SiH<sub>3</sub> on Si-terminated NiSi<sub>2</sub>(111) with 13.0 Ni atoms per nm² preadsorbed, 1.15 nm² cell by rev-vdW-DF2 => shortest Si-Ni distance (adsorbate Si, surface Ni) 2.29 angstrom, d<sub>min</sub>(Si_ads-Si_surf) 2.90 angstrom, shortest H-Ni distance (adsorbate H, surface Ni) 1.65 angstrom, longest Si–H bond in the adsorbed species 1.64 angstrom
O<sub>3</sub>(ads) → O<sub>2</sub>(ads) + O(ads) on acetylacetonate-covered Ir(111) (1.9 ligands/nm²), 1.61 nm² cell, acac: acetylacetonate by harmonic transition-state theory on RPBE//rev-vdW-DF2 (remark: an adsorbed state may be short-lived; it may split as it lands; no saddle was found on the path) => decadic logarithm of the forward rate coefficient in s⁻¹ at 200 °C 13.0, decadic logarithm of the forward rate coefficient in s⁻¹ at 300 °C 13.0, decadic logarithm of the forward rate coefficient in s⁻¹ at 400 °C 13.1
aqueous [VO(C5H7O2)(H2O)3]⁺, distorted octahedral, doublet, ligand bound by 2 carbonyl O; ligand, in any protonation state: acetylacetonate by B3LYP-D4/C-PCM with no outer waters => highest normal-mode frequency (harmonic) 3832 cm-1
the aqueous cleavage of the Ge-O bond of Ge(GeH3)2(OH)-OGeH3 (a cluster model of germanium's native oxide) by HF with H3O⁺, 3 further explicit waters, etchant at 1 mol/L, its parts already together, direct path with no adduct by PBE0-D3(BJ)/SMD//B3LYP-D4 (remark: this method missed its lab check; a lower path may exist) => ΔG‡ at 25 °C (maximum rise in G from the reactants or any prior on- or off-path minimum) 24.2 kJ mol⁻¹, log10 of the Eyring rate constant per bond (s⁻¹) at 25 °C and 1 M preassociated etchant 8.6